Relaxed structures from a DFT study of anatase TiO2 with 1 La for Ti and 1 V for Ti in 16 formula units; lowest arrangement found, stress-free

They can include metastable forms, forms that only their symmetry keeps from distorting, and reference structures, such as a clean host or a free molecule. Many lattices were held, and may come from another functional. Learned potentials proposed many of the starting structures, and made any amorphous part.

A crystal, started in the anatase structure (1 La, 32 O, 14 Ti and 1 V atoms), loosely relaxed in PBEsol with the lattice free:
48
Lattice="7.592 -0.001 0.0234 -0.0009 7.5719 -0.0522 0.0281 -0.0647 9.8518" pbc="T T T"
La 3.76 3.83 0.079
O 0.018 1.84 0.431
O 7.576 5.646 0.378
O 3.8 6.051 0.717
O 3.812 1.615 0.871
O 0.005 3.77 1.913
O 0.02 7.533 1.919
Ti 0.14 1.883 2.39
O 3.82 3.687 2.443
Ti 7.595 5.661 2.442
V 3.983 2.013 2.725
Ti 3.787 5.976 2.688
O 3.755 0.097 2.837
O 1.897 1.914 2.906
O 5.709 1.887 2.882
O 1.876 5.63 2.889
O 5.709 5.661 2.911
O 7.577 1.778 4.436
O 7.587 5.668 4.444
O 3.828 1.946 4.566
O 3.795 5.58 4.6
Ti 1.826 1.801 4.885
Ti 1.852 5.594 4.875
Ti 5.693 5.597 4.884
Ti 5.741 1.8 4.998
O 1.809 3.722 5.247
O 5.806 3.734 5.285
O 1.896 7.522 5.26
O 5.697 7.515 5.299
O 1.866 1.824 6.845
O 1.934 5.664 6.849
O 5.773 1.831 6.889
O 5.673 5.664 6.891
Ti 1.995 3.727 7.212
Ti 5.836 3.764 7.257
Ti 1.898 7.518 7.268
Ti 5.749 7.502 7.315
O 3.798 3.776 7.534
O 7.608 3.911 7.595
O 0.023 7.508 7.727
O 3.816 0.029 7.807
O 1.743 3.507 9.13
O 5.865 3.498 9.186
O 1.907 -0.058 9.334
O 5.729 -0.048 9.349
Ti 3.807 -0.01 9.734
Ti 7.603 3.708 9.754
Ti 7.616 7.487 9.789

A crystal, started in the anatase structure (1 La, 32 O, 14 Ti and 1 V atoms), loosely relaxed in PBEsol with the lattice free:
48
Lattice="7.5536 0.0006 -0.0289 0.0009 7.579 0.0256 -0.0349 0.0346 9.9428" pbc="T T T"
O 3.854 1.888 0.051
O 0.095 1.821 0.424
O 0.082 5.606 0.433
O 3.822 4.133 1.602
O 3.838 7.253 1.657
O 0.085 3.735 1.972
O 0.057 7.468 1.973
Ti 0.069 1.804 2.349
La 3.829 1.935 2.402
Ti 0.058 5.606 2.485
Ti 3.83 5.689 2.592
O 1.926 5.625 2.993
O 5.74 5.609 2.97
O 5.987 1.804 3.119
O 1.693 1.787 3.185
O 0.059 5.577 4.534
O 3.836 5.621 4.519
O 3.82 1.812 4.75
Ti 1.922 5.595 5.023
Ti 5.756 5.609 5.003
O 0.079 1.83 5.09
Ti 2.035 1.792 5.129
Ti 5.905 1.792 5.09
O 1.969 3.734 5.481
O 5.704 3.727 5.456
O 1.941 7.453 5.482
O 5.734 7.458 5.45
O 1.907 5.585 7.035
O 5.71 5.59 7.004
O 1.917 1.809 7.098
O 5.725 1.806 7.082
Ti 1.882 3.667 7.434
Ti 5.709 3.65 7.375
Ti 1.89 7.441 7.447
Ti 5.709 7.442 7.425
O 3.817 3.675 7.8
O 3.814 7.556 7.76
O 0.024 3.711 7.936
O 0.034 7.454 7.891
O 1.948 3.779 9.45
O 1.903 7.536 9.432
O 5.733 7.547 9.416
O 5.681 3.783 9.463
O 3.844 5.66 9.54
V 3.927 4.049 9.639
Ti 3.819 0.184 9.663
Ti 0.143 3.791 9.907
Ti 0.043 7.512 9.899

A crystal, started in the anatase structure (1 La, 32 O, 14 Ti and 1 V atoms), relaxed in PBEsol with the lattice free:
48
Lattice="7.5586 -0.0065 0.0019 -0.0065 7.5594 0.0375 0.0018 0.0489 9.8899" pbc="T T T"
La 3.749 3.596 0.089
O 0.028 1.932 0.39
O 7.527 5.72 0.464
O 3.78 5.902 0.824
O 3.764 1.405 0.869
O 0.025 0.042 1.948
O 0.005 3.794 1.953
Ti 0.106 1.901 2.429
O 3.796 3.689 2.408
Ti 0.007 5.674 2.447
Ti 3.785 5.427 2.728
V 3.888 1.572 2.76
O 5.655 1.846 2.902
O 1.919 1.881 2.918
O 3.793 7.525 2.946
O 1.865 5.653 2.953
O 5.705 5.661 2.96
O 0.001 1.906 4.419
O 0.006 5.8 4.486
O 3.793 2.012 4.584
O 3.782 5.582 4.654
Ti 1.859 1.968 4.929
Ti 1.863 5.755 4.938
Ti 5.724 5.759 4.935
Ti 5.715 1.978 4.967
O 1.913 0.059 5.32
O 5.669 0.053 5.33
O 1.763 3.825 5.305
O 5.788 3.828 5.31
O 1.917 1.909 6.896
O 5.639 1.908 6.894
O 1.808 5.735 6.903
O 5.729 5.734 6.916
Ti 1.862 0.047 7.326
Ti 5.696 0.039 7.332
Ti 1.775 3.841 7.277
Ti 5.597 3.855 7.287
O 3.774 3.777 7.568
O 7.545 3.636 7.666
O 7.558 0.065 7.792
O 3.773 7.516 7.829
O 5.798 4.039 9.211
O 1.724 4.102 9.213
O 1.878 0.051 9.333
O 5.679 0.076 9.34
Ti 7.557 0.059 9.835
Ti 7.548 3.853 9.783
Ti 3.769 7.482 9.765

A crystal, started in the anatase structure (1 La, 32 O, 14 Ti and 1 V atoms), relaxed in r2SCAN+rVV10 with the lattice free:
48
Lattice="7.5632 -0.0077 0.0047 -0.0078 7.5702 0.017 0.0055 0.0222 9.8717" pbc="T T T"
La 3.737 3.532 0.071
O 0.035 1.929 0.378
O 7.521 5.719 0.447
O 3.784 5.87 0.797
O 3.765 1.35 0.882
O 0.031 0.037 1.946
O 0.004 3.79 1.949
Ti 0.104 1.894 2.421
O 3.807 3.668 2.399
Ti 0.009 5.672 2.424
Ti 3.794 5.404 2.702
V 3.887 1.54 2.763
O 5.659 1.825 2.897
O 1.925 1.871 2.909
O 1.872 5.647 2.925
O 5.708 5.661 2.935
O 3.794 7.513 2.953
O 0.006 1.892 4.414
O 0.009 5.814 4.459
O 3.798 2.009 4.58
O 3.787 5.564 4.635
Ti 1.867 1.969 4.92
Ti 1.868 5.76 4.908
Ti 5.729 5.763 4.911
Ti 5.725 1.976 4.957
O 5.667 0.046 5.32
O 1.929 0.055 5.308
O 1.756 3.826 5.279
O 5.804 3.827 5.286
O 1.927 1.914 6.889
O 5.634 1.91 6.887
O 1.793 5.743 6.874
O 5.751 5.74 6.892
Ti 1.866 0.05 7.31
Ti 5.702 0.041 7.319
Ti 1.779 3.86 7.251
Ti 5.604 3.868 7.264
O 3.774 3.809 7.523
O 7.548 3.646 7.642
O 7.566 0.081 7.775
O 3.777 7.515 7.788
O 5.794 4.002 9.196
O 1.724 4.089 9.191
O 5.685 0.034 9.327
O 1.874 7.571 9.335
Ti 3.773 7.422 9.725
Ti 7.565 0.026 9.819
Ti 7.549 3.829 9.753

A crystal, started in the anatase structure (1 La, 32 O, 14 Ti and 1 V atoms), relaxed in LDA with the lattice free:
48
Lattice="7.4777 -0.0015 0.0058 -0.0015 7.4925 0.0366 0.007 0.0477 9.821" pbc="T T T"
La 3.724 3.538 0.085
O 0.012 1.925 0.385
O 7.465 5.682 0.461
O 3.74 5.829 0.822
O 3.733 1.368 0.878
O 0.014 0.049 1.931
O 0.008 3.763 1.939
Ti 0.05 1.894 2.414
O 3.75 3.633 2.392
Ti 0.006 5.632 2.422
V 3.791 1.553 2.742
Ti 3.746 5.368 2.707
O 5.594 1.841 2.897
O 1.899 1.856 2.901
O 1.848 5.605 2.93
O 5.642 5.608 2.935
O 3.75 7.443 2.944
O 0.003 1.882 4.392
O 0.005 5.767 4.445
O 3.748 2.005 4.561
O 3.744 5.517 4.626
Ti 1.839 1.952 4.9
Ti 5.647 1.956 4.92
Ti 1.835 5.703 4.9
Ti 5.654 5.704 4.905
O 1.9 0.061 5.284
O 5.592 0.059 5.293
O 1.734 3.798 5.273
O 5.752 3.8 5.279
O 1.911 1.897 6.851
O 5.576 1.897 6.855
O 1.787 5.687 6.855
O 5.697 5.686 6.865
Ti 1.845 3.819 7.23
Ti 5.625 3.822 7.241
Ti 5.64 0.049 7.278
Ti 1.852 0.053 7.271
O 3.74 3.74 7.513
O 7.479 3.577 7.647
O 0.006 0.077 7.737
O 3.744 7.428 7.768
O 1.731 4.103 9.143
O 5.743 4.078 9.154
O 1.868 0.068 9.271
O 5.62 0.08 9.277
Ti 7.48 3.834 9.704
Ti 3.741 7.394 9.693
Ti 7.483 0.071 9.768
